Simulation summary

With evGW0 from r²SCAN, we obtain for orthorhombic perovskite ZnGeO3 a minimum direct band gap (evGW0) of 4.75 eV.
With evGW0 from r²SCAN, we obtain for 6H-RbMgCl3 (P63/mmc) a minimum direct band gap (evGW0) of 8.64 eV.
Calculations on La(HCO2)3 (R3m, rhombohedral) with evGW0 from r²SCAN yield a minimum direct band gap (evGW0) of 8.79 eV.
Calculations on RbBaVS4 (P21/m, monoclinic) with evGW0 from r²SCAN yield a minimum direct band gap (evGW0) of 3.51 eV.
Calculations on 2H-MoS2 (P63/mmc) with evGW0 from r²SCAN yield a minimum direct band gap (evGW0) of 2.11 eV.
As measured, CdS (F-43m) has a band gap of 2.4 eV (zincblende, 300 K, direct). Calculations on zinc-blende CdS with evGW0 from r²SCAN yield a minimum direct band gap (evGW0) of 2.47 eV.
Calculations on BaCaSn (Pnma, orthorhombic) with evGW0 from r²SCAN yield a minimum direct band gap (evGW0) of 0.86 eV.
With evGW0 from r²SCAN, we obtain for LiBeBO3 (P-1) a minimum direct band gap (evGW0) of 10.43 eV.